Calculated properties

* InGaO₃ in Pnma, #62: LDA (remark: doubtful: it includes the strain energy of another functional's geometry) formation energy -2.0 eV atom⁻¹